At the r²SCAN + spin-orbit coupling level, Li2HgCl4 [P-42m] shows a spin-splitting energy ΔE (VB) of 0.00 meV and a magnitude of the conduction-band spin splitting of 0.00 meV. At the r²SCAN + spin-orbit coupling level, orthorhombic CaZrS3 (calcium zirconium sulfide) [Pnma] shows a spin-splitting energy ΔE (VB) of 0.00 meV, a VB spin-splitting coefficient α of 0.00 eV Å, a magnitude of the conduction-band spin splitting of 0.00 meV and a CB spin-splitting coefficient α of 0.00 eV Å. At the r²SCAN + spin-orbit coupling level, tetragonal CsAuSe2 [P4/mbm] shows a spin-splitting energy ΔE (VB) of 0.00 meV, a VB spin-splitting coefficient α of 0.00 eV Å, a magnitude of the conduction-band spin splitting of 0.00 meV and a CB spin-splitting coefficient α of 0.00 eV Å. According to r²SCAN + spin-orbit coupling, triclinic NaCu2PaCl8 [P-1] has a spin-splitting energy ΔE (VB) of 0.00 meV, a VB spin-splitting coefficient α of 0.00 eV Å, a magnitude of the conduction-band spin splitting of 0.00 meV and a CB spin-splitting coefficient α of 0.00 eV Å.